NaO (P63/mmc), (11-20) surface, 7.4 Å film by HSE06 => calculated smallest direct gap 2.856 eV
indium aluminum nitride In2Al3N5 (C2, #5) by HSE06 => calculated smallest direct gap 3.017 eV
Si3Ge2Sn(010) slab (Cm, #8), H-terminated 6.0 Å slab by sX-LDA => calculated smallest direct gap 1.637 eV
Zr2Hf3S5Se5 (Cm, #8), two-dimensional structure, number of layers: 1 by rev-vdW-DF2 => calculated smallest direct gap 0.637 eV
indium aluminum arsenide InAl2As3 (Pmn21, #31), (100) slab, 4.1 Å thin film by r2SCAN+D3(BJ)-ATM => calculated smallest direct gap 2.218 eV
M-fergusonite lutetium orthoniobate(010) slab, 16.2 Å thin film by HISS+SOC => calculated smallest direct gap 5.783 eV
GeS2 (germanium(IV) sulfide) (Fdd2, #43), (010) slab, 9.4 Å thin film by PBEsol => calculated smallest direct gap 1.678 eV
cadmium zinc telluride CdZn4Te5 (Cm, #8), (010) slab, 6.5 Å thin film by PBEsol => calculated smallest direct gap 1.754 eV
tantalum aluminum nitride TaAlN2 (P3m1, #156), (11-20) slab, 6.2 Å thin film by HSE06 => calculated smallest direct gap 1.157 eV
SrCaGe (F-43m) by r2SCAN => calculated smallest direct gap 0.687 eV
B2S2O9 (C2, #5) by rVV10 => calculated smallest direct gap 6.531 eV
GaTaO4 (C2/m), (001) surface, 19.1 Å film by PBEsol => calculated smallest direct gap 3.769 eV